According to PET-OMat-S (machine-learned potential), AlIn₂P₂Sb (space group P3m1) has a volume per atom of 27.4 Å^3/atom.